Simulation summary

Task: estimate the r2SCAN result for Zn2GeTe4 in I-42m (uniaxial [100] strain of +1.5%).
Answer: E_strain 0.733 meV/atom and axial stress under uniaxial loading (tensile positive) 0.509 GPa

Task: estimate the optPBE-vdW result for GaAl2BSb4 in Pm.
Answer: theoretical bandgap 0.23 eV